With DFT (PBEsol), we obtain for CdHg4S2Se3 in Cm a formation energy from the elements of -0.27 eV per atom.

Calculations on tetragonal Sc2IrPt in P4/mmm with N12 (remark: doubtful: it includes the strain energy of another functional's geometry) yield a formation energy from the elements of -1.04 eV per atom.

Calculations on orthorhombic La2SeS3 in Imm2 with hybrid DFT (HSE06) yield a formation energy from the elements of -2.02 eV per atom.

With r2SCAN+D3(BJ)-ATM, we obtain for monoclinic Zr4Ta2C5 in C2/m a formation energy from the elements of -0.99 eV per atom.

Calculations on tetragonal TiZnBi in I4/mmm with r2SCAN+SOC (remark: doubtful: it includes the strain energy of another functional's geometry) yield a formation energy from the elements of -0.17 eV per atom.

Calculations on Cd2ZnSe3 in Imm2 with hybrid DFT (HSE06) yield a formation energy from the elements of -0.79 eV per atom.

Calculations on Zn2Sn2P3As in C2 with DFT (PBEsol) yield a formation energy from the elements of -0.18 eV per atom.

Calculations on orthorhombic RuAg6Ir2 in Immm with DFT (PBEsol) yield a formation energy from the elements of 0.49 eV per atom.

Calculations on monoclinic CePd2In8 in C2/m with rVV10 (remark: doubtful: it includes the strain energy of another functional's geometry) yield a formation energy from the elements of -0.23 eV per atom.

Calculations on a 2D slab of orthorhombic Sn2ZnO3 in Pmn21 (1 layer thick) with r2SCAN+D3(BJ) yield a formation energy from the elements of -1.27 eV per atom.

Calculations on MgIn2CuAl3Ge2 in Amm2 with DFT (r2SCAN) yield a formation energy from the elements of 0.01 eV per atom.

With DFT (PBEsol), we obtain for Pt2Ni3Cu2Al7 in Amm2 a formation energy from the elements of -0.63 eV per atom.

With hybrid DFT (HSE06), we obtain for RbNaLiAsCl6 in R3 a formation energy from the elements of -1.44 eV per atom.

Calculations on RhNi4 in I4/m with hybrid DFT (HSE06) (remark: doubtful: it includes the strain energy of another functional's geometry) yield a formation energy from the elements of -0.09 eV per atom.

With optB88-vdW, we obtain for monoclinic TiTaO4 in P2/c a formation energy from the elements of -3.24 eV per atom.

With DFT (PBEsol), we obtain for Ni2SnSb in Pmmn a formation energy from the elements of -0.33 eV per atom.